At the r2SCAN ΔSCF level, an O atom (neighbours In at 2.10 Å (which has 5 O), Zn at 2.10 Å (4 O), In at 2.11 Å (6 O), In at 2.40 Å (6 O); 3.01 Å from the defect) at an O vacancy holding one H (charge +1; as H on metal; the missing O was bonded to 4 In; nearest metals In at 2.0 Å, In at 2.4 Å, In at 2.5 Å, In at 2.7 Å and Zn at 3.1 Å) in amorphous In-Zn oxide (In:Zn = 5:1) (remark: not checked against measurements; a learned potential made the glass; without the cell's charged background, about 0.2 eV higher per unit of positive charge) shows a core-level O 1s binding-energy shift (relative to its element's mean in the defect-free film) of 0.23 eV. At the PBEsol ΔSCF on HSE06 geometries level, an O atom (bonded to 3 Hf at 2.02 to 2.09 Å; 2.5 Å from the defect's centre; 3.3 Å into the monoclinic HfO2 from the interface) at an O vacancy (charge -2; 2.5 Å into the monoclinic HfO2 from the interface) in a stack of monoclinic HfO$_2$(001)/amorphous SiO$_2$ stack (remark: atoms' shifts narrowly missed their lab check; one small model of the interface) shows a core-level O 1s binding-energy shift (relative to the mean line inside the monoclinic HfO2 without the defect) of -0.80 eV, an initial-state part of the O 1s shift (relative to the mean line inside the monoclinic HfO2 without the defect) of -0.75 eV and a final-state (screening) part of the O 1s shift (relative to the mean line inside the monoclinic HfO2 without the defect) of -0.05 eV. At the r2SCAN ΔSCF on r2SCAN+rVV10 geometries level, an O atom (in Cl4MoO; bonded to Mo, and to Ta of the surface) of reacted MoOCl4 (split into Cl4Mo (on N and Ta) and O (on Ta)) on bare cubic TaN(100), distorted (coverage 0.65 per nm²) (remark: not checked against measurements; the thin slab distorts; the surface is metastable, as it has a lower form; the slab is probably too thin, so it may be 0.4 eV off; other products may be lower) shows a core-level O 1s binding-energy shift (relative to O bonded to Mo in gaseous MoOCl4, after adding the adsorbate-free surface's work function) of -5.58 eV, an initial-state part of the O 1s shift (relative to O bonded to Mo in gaseous MoOCl4, after adding the adsorbate-free surface's work function) of -3.42 eV and a final-state (screening) part of the O 1s shift (relative to O bonded to Mo in gaseous MoOCl4, after adding the adsorbate-free surface's work function) of -2.16 eV. At the PBEsol ΔSCF on HSE06 geometries level, an O atom (bonded to 1 H at 0.97 Å and 2 Al at 1.83 to 1.90 Å; bonded to the added H; 1.7 Å into the amorphous Al2O3 from the interface) at W on In's site with added H (charge +4; at the interface) in a stack of amorphous-Al$_2$O$_3$/bixbyite-In$_2$O$_3$(001) stack (remark: atoms' shifts narrowly missed their lab check; one small model of the interface; includes a wider rearrangement of the stack; includes this model's interface dipole) shows a core-level O 1s binding-energy shift (relative to the mean line inside the bixbyite In2O3 without the defect) of 3.56 eV, an initial-state part of the O 1s shift (relative to the mean line inside the bixbyite In2O3 without the defect) of 1.90 eV and a final-state (screening) part of the O 1s shift (relative to the mean line inside the bixbyite In2O3 without the defect) of 1.66 eV. According to HSE06 ΔSCF, an O atom (bonded to 2 Hf at 2.00 to 2.01 Å and 1 La at 2.32 Å; 4.9 Å from the defect's centre; 2.3 Å into the amorphous HfO2 from the SiO2/HfO2 interface nearest the channel's upper face) at an O vacancy with added H (charge +1; at the SiO2/HfO2 interface nearest the channel's upper face) in a stack of La-doped HfO2/SiO2 on Si(001) (remark: atoms' shifts narrowly missed their lab check; one small model of the interface; includes a wider rearrangement of the stack; atoms move off their sites; includes this model's interface dipole) has a core-level O 1s binding-energy shift (relative to the mean line inside the amorphous SiO2 on the channel's upper face without the defect) of -2.34 eV. At the r2SCAN ΔSCF level, the $\mathrm{Al_{Hf}}$-$\mathrm{Nb_{Hf}}$ complex in m-hafnium oxide (charge 0, atom: O with 1 Al at 2.02 Å, 1 Nb at 2.05 Å and 1 Hf at 2.13 Å, 2.0 Å from the defect) (remark: such values missed their lab check) shows a core-level O 1s binding-energy shift (relative to the same site in the perfect crystal) of -0.03 eV, a core-level O 1s binding-energy shift (relative to the mean over O's sites in the perfect crystal) of -0.27 eV, an initial-state part of the O 1s shift (relative to the same site in the perfect crystal) of 0.20 eV and a final-state (screening) part of the O 1s shift (relative to the same site in the perfect crystal) of -0.23 eV. At the PBEsol ΔSCF on r2SCAN+rVV10 geometries level, an O atom (bonded to C, and to 3 Ta of the surface; one of 4 alike) of intact adsorbed Mo(CO)6 on clean Ta(110) surface (θ = 0.81 nm⁻²) (remark: not checked against measurements) shows a core-level O 1s binding-energy shift (relative to O bonded to C in gaseous hexacarbonylmolybdenum, after adding the adsorbate-free surface's work function) of -2.52 eV. At the HSE06 ΔSCF on r2SCAN geometries level, an O atom (of a hydroxyl; neighbours Ga at 1.89 Å (which has 5 O), Ga at 1.94 Å (4 O); H at 0.984 Å; 0.98 Å from the defect) at an O vacancy holding two H (charge +2; as one H on metal and a hydroxyl; the missing O was bonded to 3 Ga; nearest metals Ga at 2.0 Å, Ga at 2.1 Å, Ga at 2.3 Å, Ga at 2.8 Å and Ga at 3.1 Å) in amorphous oxide of In and Ga in the atomic ratio 1:2 (remark: a learned potential made the glass; without the cell's charged background, about 0.2 eV higher per unit of positive charge) shows a core-level O 1s binding-energy shift (relative to its element's mean in the defect-free film) of 1.51 eV. At the PBEsol ΔSCF on r2SCAN geometries level, the $\mathrm{V_{O}}$-$\mathrm{H_{i}}$ complex in rhombohedral lanthanum aluminate [R-3c] (charge +1, atom: O with 2 Al at 1.88 to 1.93 Å and 4 La at 2.59 to 2.81 Å, 2.6 Å from the defect) (remark: such values missed their lab check; the H fills the vacancy) shows a core-level O 1s binding-energy shift (relative to the perfect crystal) of 0.21 eV. At the HSE06 ΔSCF on HSE06+D3(BJ) geometries level, an O atom (bonded to 2 Hf at 1.91 to 1.97 Å with an angle of 122°; 2.3 Å from the defect's centre; 1.2 Å into the amorphous HfO2 from the interface) at an O vacancy (charge +2; 3.1 Å into the amorphous HfO2 from the interface) in a stack of amorphous HfO$_2$ film on a monolayer of MoS$_2$ (remark: atoms' shifts narrowly missed their lab check; one small model of the interface) shows a core-level O 1s binding-energy shift (relative to the mean line inside the amorphous HfO2 without the defect) of -0.02 eV. At the HSE06 ΔSCF on r2SCAN geometries level, an O atom (neighbours Ga at 1.87 Å (which has 4 O), Ga at 1.90 Å (5 O), Ga at 1.92 Å (4 O); 2.57 Å from the defect) at interstitial H (charge -1; as H on metal; nearest metals Ga at 1.7 Å, Zn at 1.7 Å, Ga at 3.0 Å, Ga at 3.1 Å and Ga at 3.2 Å) in amorphous Ga-Zn oxide (Ga:Zn = 5:1) (remark: not checked against measurements; a learned potential made the glass; usually not the lowest form at this charge; includes a lasting rearrangement of the glass; without the cell's charged background, about 0.2 eV higher per unit of positive charge) shows a core-level O 1s binding-energy shift (relative to its element's mean in the defect-free film) of -0.06 eV. At the PBEsol ΔSCF on HSE06 geometries level, an O atom (bonded to 2 Si at 1.64 to 1.67 Å with an angle of 141°; 3.4 Å from the defect's centre; 1.0 Å into the amorphous SiO2 from the Si/SiO2 interface at the channel's upper face) at a Si dangling bond (backed by three Si) (charge 0; spin moment 1 μB; 0.6 Å into the Si from the Si/SiO2 interface at the channel's upper face) in a stack of Hf$_{0.5}$Zr$_{0.5}$O$_2$/SiO$_2$/(001) Si heterostructure (remark: atoms' shifts narrowly missed their lab check; one small model of the interface; the mean of any spin-split line) shows a core-level O 1s binding-energy shift (relative to the same atom without the defect) of -0.07 eV. According to RPBE ΔSCF on r2SCAN+rVV10 geometries, an O atom (bonded to Mo) of intact adsorbed MoO2Cl2 on clean Pd(111) surface (θ = 0.95 nm⁻²) (remark: not checked against measurements; at best metastable, as a reacted form is lower) has a core-level O 1s binding-energy shift (relative to O bonded to Mo in gaseous MoO2Cl2, after adding the adsorbate-free surface's work function) of -3.81 eV. At the r2SCAN ΔSCF level, an O atom (neighbours Ga at 1.82 Å (which has 5 O), Zn at 1.91 Å (4 O), Zn at 1.93 Å (5 O)) in amorphous In-Ga-Zn oxide (In:Ga:Zn = 3:2:1) (defect-free, quenched sample 4) (remark: not checked against measurements; a learned potential made the glass) shows a core-level O 1s binding-energy shift (relative to its element's mean in the defect-free film) of -0.10 eV. According to PBEsol ΔSCF on HSE06 geometries, an O atom (bonded to 3 Al at 1.73 to 1.86 Å; 2.7 Å from the defect's centre; 4.4 Å into the amorphous Al2O3 from the interface) at an O vacancy with added H (charge +3; 2.6 Å into the amorphous Al2O3 from the interface) in a stack of a-Al$_2$O$_3$/a-InGaZn$_4$O$_7$ stack (remark: atoms' shifts narrowly missed their lab check; one small model of the interface; includes a wider rearrangement of the stack; atoms move off their sites; the passivant doesn't stay bonded at the defect) has a core-level O 1s binding-energy shift (relative to the mean line inside the amorphous Al2O3 without the defect) of 0.98 eV, an initial-state part of the O 1s shift (relative to the mean line inside the amorphous Al2O3 without the defect) of 0.76 eV and a final-state (screening) part of the O 1s shift (relative to the mean line inside the amorphous Al2O3 without the defect) of 0.22 eV. At the LAK ΔSCF on r2SCAN geometries level, an O atom (neighbours Ga at 1.86 Å (which has 3 O), Ga at 1.91 Å (4 O), Zn at 1.98 Å (4 O); 2.84 Å from the defect) at an O vacancy holding one H (charge -1; as H on metal; the missing O was bonded to 1 Ga and 3 Zn; nearest metals Ga at 1.8 Å, Zn at 2.6 Å, Zn at 2.6 Å, Zn at 2.7 Å and Ga at 2.8 Å) in amorphous oxide of Ga and Zn in the atomic ratio 1:1 (remark: not checked against measurements; a learned potential made the glass; metals trap two of the electrons; includes a lasting rearrangement of the glass; without the cell's charged background, about 0.2 eV higher per unit of positive charge) shows a core-level O 1s binding-energy shift (relative to its element's mean in the defect-free film) of 0.33 eV.